r²SCAN+rVV10 gives Fr$_2$SbCl$_5$ [No. 107] a computed minimum vertical gap between the valence and conduction bands of 3.69 eV, a computed fundamental gap including spin–orbit effects of 3.26 eV and a computed SOC-corrected minimum direct gap of 3.63 eV.
r²SCAN predicts that pyrostilpnite (Ag$_3$SbS$_3$) has a computed minimum vertical gap between the valence and conduction bands of 1.81 eV and a computed fundamental gap including spin–orbit effects of 1.72 eV. Experiment gives Ag3SbS3 (pyrargite, R3c) an optical gap of 1.93 eV (single crystal, 300 K, absorption edge).
HSE predicts that RbIrS$_2$ [No. 160] has a computed minimum vertical gap between the valence and conduction bands of 2.45 eV, a computed fundamental gap including spin–orbit effects of 2.31 eV and a computed SOC-corrected minimum direct gap of 2.41 eV.
HSE predicts that MgTiIr$_2$ [No. 225] has a computed minimum vertical gap between the valence and conduction bands of 0.54 eV, a computed fundamental gap including spin–orbit effects of 0.16 eV and a computed SOC-corrected minimum direct gap of 0.16 eV.
HSE predicts that BaMgHgCl$_6$ [No. 149] has a computed minimum vertical gap between the valence and conduction bands of 4.33 eV, a computed fundamental gap including spin–orbit effects of 4.20 eV and a computed SOC-corrected minimum direct gap of 4.30 eV.
HSE gives CsNa$_2$Ca$_2$F$_7$ [No. 139] a computed minimum vertical gap between the valence and conduction bands of 8.94 eV and a computed fundamental gap including spin–orbit effects of 8.75 eV.
HSE gives C$_4$H$_4$O$_4$ [No. 14] a computed minimum vertical gap between the valence and conduction bands of 4.52 eV and a computed fundamental gap including spin–orbit effects of 4.45 eV.
HSE gives C$_{30}$H$_{36}$N$_2$O$_2$ [No. 2] a computed minimum vertical gap between the valence and conduction bands of 3.44 eV and a computed fundamental gap including spin–orbit effects of 3.31 eV.
HSE gives BiBeF$_5$ [No. 15] a computed minimum vertical gap between the valence and conduction bands of 5.86 eV, a computed fundamental gap including spin–orbit effects of 4.73 eV and a computed SOC-corrected minimum direct gap of 4.73 eV.
GW (G0W0@r²SCAN) predicts that BaY$_2$O$_4$ [No. 62] has a computed minimum vertical gap between the valence and conduction bands of 5.48 eV, a spectral weight of the quasiparticle peak at the VBM of 0.77, a quasiparticle renormalization factor Z at the CBM of 0.84, a computed fundamental gap including spin–orbit effects of 5.48 eV and a computed SOC-corrected minimum direct gap of 5.48 eV.
HSE gives tetragonal HfF$_4$ a computed minimum vertical gap between the valence and conduction bands of 8.28 eV, a computed fundamental gap including spin–orbit effects of 8.27 eV and a computed SOC-corrected minimum direct gap of 8.27 eV.
HSE gives scheelite LuNbO$_4$ a computed minimum vertical gap between the valence and conduction bands of 5.45 eV and a computed fundamental gap including spin–orbit effects of 5.32 eV.
HSE predicts that In$_2$GaI$_8$ [No. 12] has a computed minimum vertical gap between the valence and conduction bands of 0.77 eV and a computed fundamental gap including spin–orbit effects of 0.61 eV.
HSE gives C8H6N2O3 [P21/c] a computed minimum vertical gap between the valence and conduction bands of 2.85 eV and a computed fundamental gap including spin–orbit effects of 2.81 eV.
HSE predicts that LiPaSeS2 [P21/m] has a computed minimum vertical gap between the valence and conduction bands of 1.34 eV, a computed fundamental gap including spin–orbit effects of 1.01 eV and a computed SOC-corrected minimum direct gap of 1.16 eV.
HSE gives RbK3(SeO4)2 [P-3m1] a computed minimum vertical gap between the valence and conduction bands of 5.77 eV and a computed fundamental gap including spin–orbit effects of 5.77 eV.
HSE gives C$_{20}$H$_{30}$N$_8$O$_8$ [No. 2] a computed minimum vertical gap between the valence and conduction bands of 3.20 eV and a computed fundamental gap including spin–orbit effects of 3.12 eV.
HSE gives C$_8$H$_7$F$_3$O [No. 19] a computed minimum vertical gap between the valence and conduction bands of 5.51 eV and a computed fundamental gap including spin–orbit effects of 5.16 eV.
HSE predicts that Pb(OH)Cl [No. 62] has a computed minimum vertical gap between the valence and conduction bands of 4.50 eV, a computed fundamental gap including spin–orbit effects of 4.12 eV and a computed SOC-corrected minimum direct gap of 4.17 eV.
HSE gives Na$_2$ZrGe$_2$O$_7$ [No. 2] a computed minimum vertical gap between the valence and conduction bands of 5.68 eV and a computed fundamental gap including spin–orbit effects of 5.68 eV.
HSE predicts that ordered Cs$_{0.5}$K$_{0.5}$CdAs [No. 99] has a computed minimum vertical gap between the valence and conduction bands of 0.93 eV and a computed fundamental gap including spin–orbit effects of 0.74 eV.
HSE gives YCoH4 [Cmcm] a computed minimum vertical gap between the valence and conduction bands of 1.60 eV.
HSE gives RbLi2ScSb2 [P-3m1] a computed minimum vertical gap between the valence and conduction bands of 1.08 eV, a computed fundamental gap including spin–orbit effects of 0.81 eV and a computed SOC-corrected minimum direct gap of 0.86 eV.
HSE gives Rb$_2$CmTe$_3$O$_{12}$ [No. 12] a computed minimum vertical gap between the valence and conduction bands of 1.68 eV and a computed fundamental gap including spin–orbit effects of 1.59 eV.